{"compound": "Sc3In2AlN6", "space_group": "P3m1, #156", "method": "PBEsol", "orientationally averaged effective hole mass (harmonic average) [m₀]": 0.542}